{"formula": "Hf6Zn4CdSi", "sg": "Cmmm", "xc": "PET-MAD-S 1.6 (machine-learned potential)", "ΔH_f [eV atom⁻¹]": -0.24}
{"formula": "TaHfSeTe3", "sg": "Pm", "xc": "DFT-PBEsol", "remark": "doubtful: it includes the strain energy of another functional's geometry", "ΔH_f [eV atom⁻¹]": -0.66}
{"formula": "FeCoLiO3", "sg": "C2", "xc": "DFT (r2SCAN)", "net magnetization [μ_B/atom]": 0.17}
{"formula": "Li3Sn", "sg": "Fm-3m", "xc": "N12-SX", "density of states N(E) averaged over approximately E_F ± 0.2 eV [states/eV per atom]": 0.251, "average Fermi velocity [10⁵ m/s]": 10.44}
{"formula": "K2UO4", "sg": "I4/mmm", "case": "+3% biaxial strain in the (100) plane", "xc": "r2SCAN+rVV10+SOC", "strain energy per atom [meV/atom]": 14.60, "average in-plane stress (tensile positive) [GPa]": 4.095}
{"formula": "Re3S2Se2Te2", "sg": "P3m1", "xc": "rev-vdW-DF2", "density of states N(E) averaged over approximately E_F ± 0.2 eV [states/eV per atom]": 0.953}
{"formula": "Pt3Mo", "sg": "Pm-3m", "case": "-0.75% isotropic strain within the (001) plane", "xc": "PBEsol+SOC", "density of states N(E) averaged over approximately E_F ± 0.2 eV [states/eV per atom]": 1.215, "max. atomic spin moment m_s [μ_B]": 1.045, "maximum absolute m_orb over all atomic sites [μ_B]": 0.031}
{"formula": "Pb3O4", "sg": "Pbam", "case": "+0.5% strain applied along the [100] axis", "xc": "SOGGA11", "average electron effective mass [m_e]": 0.57}